First-principles data

crystal	symmetry	functional	formation enthalpy [eV per atom]
L10 NiCo	P4/mmm	DFT (r2SCAN)	0.0
rhombohedral Tl₄Pd₃Rb₂	R3̄m	DFT (PBEsol)	-0.1
M'-lutetium tantalate	-	r2SCAN+rVV10	-3.6
monoclinic MgBr₂O₄	P2₁/c	DFT (r2SCAN)	-0.6